{"compound": "Zr2LiScO6", "space_group": "No. 121", "method": "GGA-PBEsol", "calculated smallest direct gap [eV]": 3.232}
{"compound": "W2Mo2S7Se", "space_group": "P3m1", "system": "at 0.5 GPa", "method": "HSE06@PBE", "calculated smallest direct gap [eV]": 1.690}
{"compound": "Al2InScN4", "space_group": "No. 156", "system": "biaxially strained by -0.75% in the (11-20) plane", "method": "GW (G₀W₀@PBE)", "calculated smallest direct gap [eV]": 2.656}
{"compound": "ordered ZnSe0.5S0.5", "space_group": "No. 115", "method": "GGA-PBEsol", "calculated smallest direct gap [eV]": 1.546}
{"compound": "HgCd5Se2Te4", "space_group": "P3m1", "system": "on the lattice of HgZn5Se2Te4", "method": "HSE06", "calculated smallest direct gap [eV]": 0.799}
{"compound": "Ga2YLaO6", "space_group": "No. 164", "system": "in the LaYLu2O6 lattice", "method": "HSE06@PBE", "calculated smallest direct gap [eV]": 2.926}
{"compound": "ordered In0.75Ga0.25N", "space_group": "No. 6", "method": "mBJ", "calculated smallest direct gap [eV]": 0.996}
{"compound": "Hf2ScKO6", "space_group": "No. 38", "method": "LDA", "calculated smallest direct gap [eV]": 3.612}
{"compound": "Zn2Na2SiSe", "space_group": "No. 99", "method": "HSE06@PBE", "calculated smallest direct gap [eV]": 1.068}
{"compound": "InKBr2", "space_group": "No. 164", "method": "HSE03", "calculated smallest direct gap [eV]": 3.332}
{"compound": "ordered CdS0.5Se0.5", "space_group": "No. 156", "method": "LDA", "calculated smallest direct gap [eV]": 0.766}
{"compound": "Al3PAsSb", "space_group": "No. 156", "system": "at p = 8 GPa", "method": "GW (G₀W₀@PBE)", "calculated smallest direct gap [eV]": 1.463}
{"compound": "LuH3O3", "space_group": "P63", "method": "GGA-PBEsol", "calculated smallest direct gap [eV]": 3.781}
{"compound": "SnCSi2O8", "space_group": "C2", "method": "HSE06@PBE", "calculated smallest direct gap [eV]": 4.757}
{"compound": "galena (lead sulfide)", "system": "uniaxial strain ε = +3% along [110]", "measured": "unstrained PbS (rocksalt, Fm-3m): smallest direct gap 0.41 eV (300 K, direct)", "method": "AM05", "remark": "doubtful: the gap is so narrow that the bands may be crossed or inverted", "calculated smallest direct gap [eV]": 0.258}
{"compound": "TiZrPbSrO6", "space_group": "No. 99", "system": "under uniaxial strain of +3% in the [001] direction, other dimensions fixed", "method": "HSE06", "calculated smallest direct gap [eV]": 3.899}
{"compound": "NbVTa2O10", "space_group": "No. 38", "system": "at p = 15 GPa", "method": "MS2", "calculated smallest direct gap [eV]": 2.141}
{"compound": "MgCd3Se2Te2", "space_group": "P3m1", "method": "PBE+D3", "calculated smallest direct gap [eV]": 0.424}
{"compound": "PbSnSSe", "space_group": "Amm2", "method": "HSE06", "calculated smallest direct gap [eV]": 1.134}
{"compound": "sulfur", "space_group": "No. 152", "method": "B3PW91", "calculated smallest direct gap [eV]": 4.027}
{"compound": "Zn2MgTe3", "space_group": "No. 156", "method": "HSE06@PBE", "calculated smallest direct gap [eV]": 2.193}
{"compound": "SnZrO4", "space_group": "No. 5", "method": "HSE03", "calculated smallest direct gap [eV]": 4.041}
{"compound": "Ba3GeO5", "space_group": "No. 140", "method": "HSE06@PBE", "calculated smallest direct gap [eV]": 4.381}
{"compound": "PdLi2O2", "space_group": "No. 71", "system": "biaxially strained by +2% in the (100) plane", "method": "RPBE", "calculated smallest direct gap [eV]": 1.566}